Pb₂Os₃La (P6/mmm) by GGA-PBE => density 14.49 g/cc, mean nearest-neighbor separation 2.867 Å, unit-cell parameter a 5.805 Å, unit-cell parameter c 4.413 Å, average distance from the Os site to its 8 nearest neighbors 2.836 Å